First-principles data

Within HSE06, WSnO4 (P213) is found to have a theoretical direct band gap of 4.978 eV. Experimentally, it has an optical gap of 2.91 eV (β, powder, microcubes).

RbK₃Zn₂As₂H₂ (Pm, #6) (-1.2% uniaxial strain along [001]) was studied in HSE06, where its theoretical direct band gap equals 2.531 eV.

Al₃As₂Sb (Cmc2₁, #36) was studied in HSE03, where its theoretical direct band gap equals 1.706 eV.

ZnHfN2 (I-42d) (+1.6% biaxial strain in the (001) plane) was studied in HSE06, where its theoretical direct band gap equals 3.914 eV.

Na₂CO₃ (P6₃/mcm, #193) was studied in HSE06, where its theoretical direct band gap equals 6.822 eV.

B₆P₂AsSb₃ (P3m1, #156) was studied in vdW-DF-cx, where its theoretical direct band gap equals 0.722 eV.

Na₂CuAs (Cmcm, #63) (+2% uniaxial strain along [001], other dimensions held) was studied in HSE06, where its theoretical direct band gap equals 1.333 eV, its E_strained − E_unstrained equals 1.533 meV/atom and its applied uniaxial stress (σ > 0 for tension) equals 1.124 GPa.

Within r2SCAN+rVV10, NiO₂F₂ (P1̄, #2) (-1.2% uniaxial strain along [010]) is found to have a theoretical direct band gap of 1.079 eV.

MgCN₂ (P6₃/mmc, #194) was studied in N12, where its theoretical direct band gap equals 4.263 eV.

SnF2 (C2/m) was studied in optB88-vdW, where its theoretical direct band gap equals 2.396 eV.

MgSiF₆ (R3̄, #148) was studied in r2SCAN, where its theoretical direct band gap equals 8.962 eV.

Cu2CdSiS4 (Pmn21) was studied in r2SCAN, where its theoretical direct band gap equals 1.435 eV. In experiments on it, the band gap is 2.45 eV (orthorhombic).